Computed values

Formula; Symmetry; Case; experiment; Method; Remark; Result
SnTe3; P21/m; -; -; optB86b-vdW; -; "barrier height for layer gliding 20.35 meV Å⁻²; interlayer slip barrier (harder-to-shear interface if there are two) 20.35 meV Å⁻²"
orthorhombic Sr5In2Bi6; Pbam; -; -; r²SCAN+rVV10; -; "calculated density 6.94 g/cm^3; energy above the lowest-energy combination of other phases -18 meV per atom; atomization energy per atom 3.19 eV/atom"
trigonal Sr2CaO3; P-3m1; -; -; r²SCAN+rVV10; -; net spin moment 0.0 μB per atom
orthorhombic La3ZnO; Cmcm; (130) face; -; r²SCAN+rVV10; -; work function φ 2.8 eV
tetragonal Ba3In2O6; I4/mmm; -; -; r²SCAN; -; electron band mass 0.39 m0
beta-Si3N4; P63/m; -; bulk modulus 234 GPa (β, ceramic, hot-pressed, textured); r²SCAN; -; bulk modulus 255 GPa
tetragonal lanthanum orthovanadate; I41/amd; substitutional cobalt impurity at the vanadium site; -; the study of a defect (r²SCAN, along one configuration coordinate); -; "defect luminescence FWHM at 300 K 0.74 eV; HR factor of the defect 15.1"
orthorhombic Ba2CdTe3; Pnma; gap: HSE06, wavelength: 589, thickness: 500; -; r²SCAN+rVV10; -; theoretical Kane energy E_P of the lowest direct interband transition 0.00 eV
scheelite-type barium molybdate(VI); I41/a; -; -; the study of doping limits (r²SCAN, against HSE06's band edges); -; CBM energy minus n-type Fermi-level pinning energy 0.13 eV
Ag2HgGeTe2S2; C2; B on Ge's site; -; a hydrogen-like model (on r²SCAN+rVV10's band mass); a hydrogen-like estimate; "defect acceptor level above the valence band edge 0.04 eV; depth ΔE of the deepest defect level from the closer of E_c and E_v 0.04 eV"
hübnerite (manganese tungsten oxide); -; -; -; HSE; -; theoretical band gap 3.2 eV
cubic YCr2Al20; Fd-3m; -; -; r²SCAN, from the Fermi surface; -; direction-averaged plasma frequency 2.97 eV
tetragonal Na2CdSnS4; I-4; (100) face; -; r²SCAN; -; specific surface energy 0.4 J/m^2
orthorhombic MoFe14Co; Cmmm; -; -; r²SCAN; -; "shear modulus of elasticity 74 GPa; E-modulus 195 GPa"
tetragonal PtCdSi; P4/nmm; -; -; r²SCAN; -; theoretical band gap 0.0 eV
tetragonal BaCu2Se2; I4/mmm; -; -; r²SCAN; -; "calculated density 6.52 g/cm^3; energy above the lowest-energy combination of other phases 28 meV per atom; atomization energy per atom 4.00 eV/atom"
tetragonal ScAsS; P4/nmm; -; -; r²SCAN+rVV10, harmonic; -; "lowest zone-center optical phonon frequency from r2SCAN (imaginary modes shown as negative) -225 cm⁻¹; r2SCAN maximum zone-center phonon frequency without the nonanalytic correction 285 cm⁻¹; softest cell-doubling zone-boundary phonon in r2SCAN (imaginary frequencies given as negative) -229 cm⁻¹; softest unstable phonon frequency calculated with the r2SCAN functional (negative, or 0 if there is none) -229 cm⁻¹; maximum phonon frequency (r2SCAN) 314 cm⁻¹"
orthorhombic USn2; Cmmm; -; -; r²SCAN; -; ΔE_f -0.3 eV/atom
hexagonal Ba3CoN3; P63/m; (11-22) face; -; r²SCAN; -; work function φ 1.8 eV
tetragonal Li2ZnSiS4; I-42m; -; Li2ZnSiS4 (orthorhombic): band gap 3.9 eV; r²SCAN+rVV10; -; theoretical band gap 3.2 eV
triclinic Y16MgRu15O48; P-1; -; -; r²SCAN; -; "shear modulus of elasticity 69 GPa; E-modulus 185 GPa"
rhombohedral Sc4Te2Se; R-3m; -; -; r²SCAN; the magnetic order is undecided; net spin moment 0.2 μB per atom
cubic ordered Mg0.75Cd0.25O; P-43m; -; -; r²SCAN+rVV10; -; theoretical band gap 2.6 eV
cubic Pd7Ag; Fm-3m; (111) face; -; the study of adsorption in the RPA (on RPBE's orbitals and structures); -; "energy of on-top CO relative to the most favourable alternative site in the random-phase approximation 0.45 eV; energy of on-top H relative to its most favourable other adsorption site in the random phase approximation 0.66 eV"